{"formula": "Al_Si defect 0.4 Å beneath the Sc-terminated (010) surface of ScSi", "case": "axes c < a < b", "xc": "rev-vdW-DF2", "remark": "run without spin, though it may be magnetic", "signed vertical distance of Al above the clean slab's top atoms [Å]": -0.26, "off-site relaxation distance of aluminum [Å]": 0.14, "closest aluminum–silicon contact distance [Å]": 2.54, "closest aluminum–scandium contact distance [Å]": 2.78, "partial charge on Al from Bader analysis [e]": -0.28, "maximum host-atom displacement Δr_max [Å]": 0.07}
{"formula": "2×1 reconstruction of the clean Si(001) surface", "case": "reaction SiHCl3(g) → SiCl3* + H* (dissociative adsorption) at the two atoms of one dimer (bare Ge and bare Ge), 2.36 nm² surface cell", "xc": "transition-state theory on r²SCAN+rVV10", "remark": "this method missed its lab check on barriers", "log10 r (r in s⁻¹ per free site), from the gas phase at 1 Torr and 400 °C": -0.2, "log10 r (r in s⁻¹ per free site), from the gas phase at 1 Torr and 600 °C": 0.2, "log10 r (r in s⁻¹ per free site), from the gas phase at 1 Torr and 800 °C": 0.4, "log10 r (r in s⁻¹ per free site), from the gas phase at 1 Torr and 1000 °C": 0.7, "log10 of the rate coefficient in s⁻¹ for crossing the barrier out of the adsorbed state at 400 °C": 7.7, "log10 of the rate coefficient in s⁻¹ for crossing the barrier out of the adsorbed state at 600 °C": 8.6}